Computed values

crystal, symmetry, system, theory, remark, volume [Å³ per atom]
rhombohedral SrVF6, "R-3m, No. 166", +1% isotropic strain within the (11-20) plane, hybrid DFT (HSE06), -, 13
monoclinic GeSiS2Se2, "C2, No. 5", -, DFT (r2SCAN), -, 25
rhombohedral BaSrPdAl, "R3m, No. 160", -, HSEsol, -, 36
tetragonal LaRu2Si2N, "I4/mmm, No. 139", -3% uniaxial deformation along [110], r2SCAN+SOC, -, 16
triclinic CsKSb2SSe3, "P1, No. 1", -, SevenNet-0 (machine-learned potential), -, 39
tetragonal Zn2GeTe4, "I-42m, No. 121", -, hybrid DFT (HSE06), -, 31
Nb2CoIr3, C2/m, -, hybrid DFT (HSE06), doubtful, 15
AlNbO4, F-43m, -, DFT (r2SCAN), -, 24